formula & space group & case & method & static permittivity, as AMSET was given it & polar phonon's effective energy [meV] \\
\hline
AgMg2AlSe4 & I-42m & - & phonons at Γ and the response to a field (r2SCAN+rVV10) & 7.3 & 38 \\
Ba2InO3Cl & P4/nmm & temperature: 600, bands: hse06, carriers: holes, doping: 19 & phonons at Γ and the response to a field (r2SCAN) & 19.1 & 37 \\
cadmium cyanamide & R-3m & - & phonons at Γ and the response to a field (r2SCAN) & 11.1 & 42 \\
NaInS2 & R-3m & - & phonons at Γ and the response to a field (r2SCAN) & 13.8 & 37 \\
Ga4SnSb2Te & I-42m & temperature: 900, carriers: electrons, doping: 19 & phonons at Γ and the response to a field (r2SCAN+rVV10) & 17.4 & 22 \\
CsKTe & P4/nmm & - & phonons at Γ and the response to a field (r2SCAN+rVV10) & 7.4 & 12 \\
ditellurium pentoxide & P21 & - & phonons at Γ and the response to a field (r2SCAN) & 14.0 & 59 \\
CuCd2AlS4 & I-4 & - & phonons at Γ and the response to a field (r2SCAN) & 8.9 & 35 \\
Hf2N2S & Immm & - & phonons at Γ and the response to a field (r2SCAN) & 25.9 & 67 \\
Sr2CaP2 & Cmc21 & - & phonons at Γ and the response to a field (r2SCAN+rVV10) & 14.4 & 30 \\
Mo2SBr2 & Cmcm & - & phonons at Γ and the response to a field (r2SCAN+rVV10) & 9.1 & 29 \\
AgZn2GaS4 & I-42m & - & phonons at Γ and the response to a field (r2SCAN) & 8.8 & 40 \\
ordered InAs0.5P0.5 & P-4m2 & - & phonons at Γ and the response to a field (r2SCAN+rVV10) & 13.9 & 35 \\
lithium magnesium germanate & Pmn21 & - & phonons at Γ and the response to a field (r2SCAN) & 5.9 & 85 \\
Ca3SnSe4 & R-3m & temperature: 600, bands: hse06, carriers: holes, doping: 19 & phonons at Γ and the response to a field (r2SCAN+rVV10) & 24.5 & 22 \\
Ga4GeSb2S & I-42m & - & phonons at Γ and the response to a field (r2SCAN+rVV10) & 17.4 & 32 \\
ordered ZnSe0.75S0.25 & I-42m & temperature: 600, bands: hse06, carriers: holes, doping: 19 & phonons at Γ and the response to a field (r2SCAN+rVV10) & 9.1 & 34 \\
Ba3ThTe7 & Imm2 & - & phonons at Γ and the response to a field (r2SCAN+rVV10) & 14.0 & 15 \\
Al2SnTe & I-42d & - & phonons at Γ and the response to a field (r2SCAN+rVV10) & 13.4 & 31 \\
ordered MgTe0.8S0.2 & I-4 & temperature: 600, bands: hse06, carriers: electrons, doping: 19 & phonons at Γ and the response to a field (r2SCAN+rVV10) & 7.2 & 39 \\
InAlSb2 & P-4m2 & - & phonons at Γ and the response to a field (r2SCAN) & 13.9 & 24 \\
ordered Mg0.5Cd0.5Se & P-4m2 & - & phonons at Γ and the response to a field (r2SCAN+rVV10) & 8.0 & 29 \\
In2Ga4O9 & P-3c1 & - & phonons at Γ and the response to a field (r2SCAN) & 14.6 & 73 \\
kesterite copper zinc germanium sulfide & - & - & phonons at Γ and the response to a field (r2SCAN) & 10.4 & 39 \\
hexagonal YGaO3 & P63cm & - & phonons at Γ and the response to a field (r2SCAN) & 12.4 & 73 \\
ThGeO4 & I41/amd & - & phonons at Γ and the response to a field (r2SCAN) & 13.7 & 63 \\
chalcopyrite ZnGeP2 & I-42d & - & phonons at Γ and the response to a field (r2SCAN+rVV10) & 12.1 & 46 \\
Ga2TeSe2 & I41md & temperature: 900, bands: hse06, carriers: electrons, doping: 19 & phonons at Γ and the response to a field (r2SCAN+rVV10) & 8.9 & 24 \\
beryllium diphosphide & C2/c & - & phonons at Γ and the response to a field (r2SCAN+rVV10) & 9.3 & 71 \\
AgCdAlTe3 & Cm & - & phonons at Γ and the response to a field (r2SCAN+rVV10) & 10.1 & 22 \\
thorium oxytelluride & P4/nmm & - & phonons at Γ and the response to a field (r2SCAN+rVV10) & 26.7 & 36 \\
Ag2BeSnS4 & I-42m & - & phonons at Γ and the response to a field (r2SCAN) & 9.5 & 35 \\